Calculated properties

formula & symmetry & system & theory & result \\
\hline
SnScMg2 & P4/mmm & at 2 GPa & WC & DOS within ~0.2 eV of EF 0.375 states/eV per atom; average vF 6.351 10⁵ m/s \\
ordered Ba0.5Ca0.5F & R-3m & - & LDA & formation enthalpy -3.11 eV atom⁻¹ \\